DFT results

crystal & space group & case & theory & remark & result \\
\hline
InAl₇N₈ & Cm, no. 8 & ruthenium-on-aluminum substitution (RuAl), ordered alloy, Wyckoff position 4b, coordinated by 4 N at an average distance of 1.90 Å & DD-RSH-CAM & less sure for a partly filled d or f shell & charge-state transition level (3+/2+) referenced to the VBM 0.36 eV; charge-state transition level (3+/2+) under the CBM 4.87 eV; charge-state transition level (2+/+) referenced to the VBM 1.16 eV; charge-state transition level (2+/+) under the CBM 4.07 eV; charge-state transition level (+/0) referenced to the VBM 2.83 eV; charge-state transition level (+/0) under the CBM 2.40 eV \\
gas-phase reaction BEt3 + NH3 → BEt2(NH2) + C2H6 & - & - & transition-state theory on ωB97M-V//PBE0-D3(BJ) & not checked against measurements; the barrier from the reactants' complex may be much higher & log10 of the effective first-order rate constant in s⁻¹ for 100 Pa of coreactant at 200 °C -8.2; log10 of the effective first-order rate constant in s⁻¹ for 100 Pa of coreactant at 300 °C -6.4; log10 of the effective first-order rate constant in s⁻¹ for 100 Pa of coreactant at 400 °C -5.0 \\